Q: What does r²SCAN+SOC give for Ca$_{2}$TeF$_{2}$ (P$\bar{3}$m1, no. 164)?
A: The cell volume per atom is 20.9 Å³/atom.

Q: What does TPSS give for YbRu$_{3}$B$_{2}$ (P6/mmm, no. 191)?
A: The average DOS within approximately ±0.2 eV of the Fermi level is 0.978 states/eV per atom.

Q: What does v2-sregTM give for WFe$_{5}$ (P$\bar{6}$2m, no. 189) (remark: doubtful)?
A: The average DOS within approximately ±0.2 eV of the Fermi level is 1.157 states/eV per atom.

Q: What does DFT-PBEsol give for Ag3C (P6322)?
A: The heat of formation is 0.96 eV/atom.